Calculated properties

Calculations on the reaction HfH(cyclo[CCHCHCHCH])(NH)* → HfH(NH)* + cyclo[CCHCHCHCH]* on Hf/N-terminated HfN(100) with rev-vdW-DF2 (remark: this method puts whole depositions too far uphill) yield a reaction energy (each species adsorbed separately) of 1.61 eV.

With r2SCAN+rVV10, we obtain for the reaction F* + H* → HF(g) (recombinative desorption) at two neighbouring top atoms (Si-F and Si-H) on otherwise hydrogen-terminated Si(111) surface (1.15 nm² supercell) (remark: not checked against measurements) a reaction energy (to the separated products) of 3.34 eV.

With HSE06-D3(BJ)//r2SCAN+rVV10, we obtain for the reaction N-Si(SiCl3)Cl2* + NH2 → N-Si(SiCl3)Cl(NH2)* + Cl (ligand's substitution by a radical; following N-H* + Si2Cl6 → N-Si(SiCl3)Cl2* + HCl; the grafted Si is bonded to one NH of the surface; SiCl3 = trichlorosilyl) on β-Si3N4(0001) functionalized with 6.0 NH2 and 6.0 NH per square nanometer (cell area 1.50 nm²) (remark: not checked against measurements) a reaction energy (from the separated reactants to the separated products) of 0.05 eV.

Calculations on the etch step (*Ge)GeF3 + H2O(g) → *GeH + GeF3(OH)(g) (H2O breaking the last Ge-Ge back bond; once the site has reacted with 2 HF) on Ge(111), with one H on each top Ge atom (1.25 nm² cell) with RPBE//r2SCAN+rVV10 (remark: not checked against measurements; may include the relief of strain in an etched pit) yield a reaction energy (from the separated reactants to the separated products) of -0.06 eV, a reaction energy (from the separated reactants to the adsorbed products, before desorption) of 0.21 eV and a desorption energy of the gaseous product of -0.27 eV.

With optB88-vdW//rev-vdW-DF2, we obtain for the reaction TaH2(NH3)Cp2* → TaH2(NH2)Cp2* + H* on N-terminated ε-TaN(10-11) (remark: this method puts whole depositions too far uphill; an adsorbate's ring lies on the surface, and has nearly left its metal) a reaction energy (each species adsorbed separately) of -1.45 eV.

Calculations on the reaction TaCp2* + H* → Ta(Cp)* + CpH* on Si-terminated TaSi2(10-12) with optB88-vdW//rev-vdW-DF2 (remark: this method puts whole depositions too far uphill) yield a reaction energy (each species adsorbed separately) of -1.18 eV.

With RPBE//rev-vdW-DF2, we obtain for the SiH3CH3* → SiH2CH3* + H* step on Co/Si-terminated CoSi(100) carrying 0.6 preadsorbed 1,4-diisopropyl-1,4-diazabutadiene (iPr-dad) ligands per nm² (1.56 nm² cell, iPr-dad: 1,4-diisopropyl-1,4-diazabutadiene) (remark: not checked against measurements; an adsorbed state may be short-lived; it may split as it lands) a reaction energy (each species adsorbed separately) of -0.24 eV.

With rev-vdW-DF2, we obtain for the reaction Si2H6* → 2 SiH3* on Si-terminated NiSi2(111) precovered with 5.2 CH2CHCH2 per nm² (supercell area of 1.15 nm²) (remark: not checked against measurements; the surface itself rearranges; the layer rearranges into a lower form than its reference; the layer has a lower arrangement that the search missed; the search may have missed a lower arrangement of the layer) a reaction energy (each species adsorbed separately) of 0.00 eV.

With rev-vdW-DF2, we obtain for the reaction Ni(iPr-amd)* → Ni(CH3CH(CH2)NC(CH3)NCH(CH3)CH3)* + H* on Ni/Si-terminated NiSi(010) (axes b < a < c) (iPr-amd: N,N'-diisopropylacetamidinate) (remark: this method puts whole depositions too far uphill) a reaction energy (each species adsorbed separately) of -0.55 eV.

With r2SCAN+rVV10//rev-vdW-DF2, we obtain for Al(CH3)3Cl(a) → Al(CH3)2Cl(a) + CH3(a) on the molybdenum (321) surface (remark: this method puts whole depositions too far uphill) a reaction energy (each species adsorbed separately) of -1.55 eV.

With rev-vdW-DF2 on r2SCAN+rVV10 geometries, we obtain for the reaction Hf-O + HBr → Hf-Br + H-O of one molecule with one Hf-O bond in vitreous HfSiO4 (bond selected as typical, Hf–O distance 2.17 Å, first shell of 6 O for the attacked Hf and 3 Hf for the leaving O, Hf–O–Hf angles involving the bond 104°, 121°) (remark: the same calculation in r2SCAN+rVV10 missed its lab check on reaction energies; a learned potential made the glass; other bonds change too; the search is unsure in glasses with a metal; the molecule falls apart with no barrier) a reaction energy (from the free gas and the empty glass, negative if favourable) of 0.68 eV.

Calculations on the etch step (*As)(*AsH)(*F)InF2 → the surface without it + InF3(g) (InF3 leaving; once the site has reacted with 3 HF) on clean InAs(110) surface (1.57 nm² supercell) with rev-vdW-DF2//r2SCAN+rVV10 (remark: not checked against measurements; it's only for a move to another site) yield a reaction energy (to the adsorbed products, before desorption) of 0.07 eV.

With optB88-vdW//rev-vdW-DF2, we obtain for HCOOH(ads) → HCOO(ads) + H(ads) on Ru(0001) at a PF3 precoverage of 2.9 nm⁻² (supercell area of 1.02 nm²) (remark: not checked against measurements) a reaction energy (each species adsorbed separately) of -0.97 eV.

Calculations on N(CH3)2(a) → CH3NCH2(a) + H(a) on Si-terminated Mo3Si(110) predosed to a coverage of 8.9 C atoms/nm² (supercell area of 1.35 nm²) with RPBE//rev-vdW-DF2 (remark: not checked against measurements; the surface itself rearranges; may include a further rebuilding of the surface) yield a reaction energy (each species adsorbed separately) of 0.72 eV.

Calculations on the reaction CCCHCHCHCC* → CCHCHCHCC* + C* on Rh(100) with r2SCAN+rVV10//rev-vdW-DF2 (remark: not checked against measurements) yield a reaction energy (each species adsorbed separately) of -0.55 eV.

Calculations on the reaction O-W(NtBu)2(NMe2)* + H → O-W(NtBu)2(NMeCH2)* + H2 (hydrogen abstraction by a radical; following O-H* + W(NtBu)2(NMe2)2 → O-W(NtBu)2(NMe2)* + HNMe2; the grafted W is bonded to one O of the surface) on hydroxylated α-cristobalite SiO2(101) (single silanols, 4.9 OH/nm²) (cell area 1.63 nm²) with rev-vdW-DF2//r2SCAN+rVV10 (remark: not checked against measurements) yield a reaction energy (from the separated reactants to the separated products) of -0.76 eV, a reaction energy (from the separated reactants to the adsorbed products, before desorption) of -0.81 eV and a desorption energy of the gaseous product of 0.05 eV.